Calculated properties

tetragonal Cs2PbGeBr6 in I4/m, tetragonal | PET-OMAD-S (machine-learned potential) | G_VRH: 6.13 GPa | polycrystalline Young's modulus (Hill): 16.83 GPa | frequency of the highest optical mode at Γ in the computed cell: 159.2 cm⁻¹ | ν_VRH: 0.372
hexagonal InTe in P63/mmc, hexagonal, As_Te, 6.25% As substitution | PBE+D4 (remark: doubtful: the moment doesn't fit the electron count, so bands are partly filled on this k-mesh) | total magnetic moment per cell: 0.546 Bohr magnetons | largest single-site spin moment (m_max): 0.071 Bohr magnetons
tetragonal FeS in P4/nmm, tetragonal, two-dimensional structure, 2-layer stack | rev-vdW-DF2 (remark: doubtful) | average nearest-neighbor distance: 2.165 Å | out-of-plane distance between the outermost atoms: 7.475 Å | mean spacing of neighbouring layers: 5.013 Å
trigonal TaMoN2 (10-10) surface in P-3m1, trigonal, 7.5 Å slab | DFT-PBEsol | average nearest-neighbor distance: 2.124 Å | slab thickness between the outermost nuclei: 6.226 Å | closest atom–atom distance: 2.091 Å